orthorhombic Hf2N (space group Pnnm, No. 58), (001) slab, 4.8 Å film; HISS+SOC; electronic density of states near the Fermi level (within about 0.2 eV): 0.661 states/eV per atom
orthorhombic RbKPt2O4 (space group Amm2, No. 38), (010) slab, 7.1 Å film; DFT-PBEsol; electronic density of states near the Fermi level (within about 0.2 eV): 0.534 states/eV per atom
Mn2FePtNi2 (space group P4mm), (110) surface, 5.8 Å film; DFT-PBEsol; electronic density of states near the Fermi level (within about 0.2 eV): 0.895 states/eV per atom; largest local spin magnetic moment μ_spin: 3.940 Bohr magnetons
triclinic Ag7Al3 (space group P-1, No. 2), (001) slab, 14.0 Å film; DFT-r2SCAN; electronic density of states near the Fermi level (within about 0.2 eV): 0.329 states/eV per atom
Ti3CoZn2 (space group P4/mmm), (110) surface, 8.5 Å film; DFT-PBEsol; electronic density of states near the Fermi level (within about 0.2 eV): 1.099 states/eV per atom; spin polarization ratio near the Fermi energy: 13.11 %; largest local spin magnetic moment μ_spin: 0.799 Bohr magnetons
monoclinic TaPt5 (space group C2/m, No. 12), (100) slab, 12.6 Å film; DFT-r2SCAN; electronic density of states near the Fermi level (within about 0.2 eV): 0.786 states/eV per atom
trigonal TaNbAgS4 (space group P3m1, No. 156); rVV10; electronic density of states near the Fermi level (within about 0.2 eV): 0.461 states/eV per atom
Ba2GaSn6 (space group Fm-3m), (110) surface, 7.2 Å film; DFT-HSE06 (remark: doubtful); electronic density of states near the Fermi level (within about 0.2 eV): 0.472 states/eV per atom
tetragonal TiRu3Al2 (space group P4/mmm, No. 123), (101) slab, 11.4 Å film; HISS; electronic density of states near the Fermi level (within about 0.2 eV): 0.330 states/eV per atom
Ti2ZnSn (space group I4/mmm), (100) surface, 8.0 Å film; DFT-HSE06; electronic density of states near the Fermi level (within about 0.2 eV): 0.585 states/eV per atom
tetragonal Sr4AuGa (space group P4/mmm, No. 123), (110) slab, 10.9 Å film; WC; electronic density of states near the Fermi level (within about 0.2 eV): 0.841 states/eV per atom
cubic TiCoNiZn (space group F-43m, No. 216), (110) slab, 4.1 Å film; OFR2; electronic density of states near the Fermi level (within about 0.2 eV): 0.695 states/eV per atom
tetragonal Nb3Pd2 (space group I4/mmm, No. 139); DFT-HSE06; electronic density of states near the Fermi level (within about 0.2 eV): 0.632 states/eV per atom
tetragonal RuNi4Al5 (space group P4/m, No. 83); DFT-PBEsol; electronic density of states near the Fermi level (within about 0.2 eV): 0.451 states/eV per atom; Voigt–Reuss–Hill shear modulus: 85.78 GPa; aggregate Young's modulus Y (VRH): 222.2 GPa; c11: 292.3 GPa; c12: 105.4 GPa; c13: 144.1 GPa
tetragonal Y5NiAu4 (space group P4/mmm, No. 123), (101) slab, 6.9 Å film; AM05; electronic density of states near the Fermi level (within about 0.2 eV): 0.749 states/eV per atom
tetragonal MgMnCu2S4 (space group I-42m, No. 121), (100) slab, 5.3 Å film; DFT-r2SCAN; electronic density of states near the Fermi level (within about 0.2 eV): 0.306 states/eV per atom; spin polarization ratio near the Fermi energy: 99.96 %; largest local spin magnetic moment μ_spin: 3.483 Bohr magnetons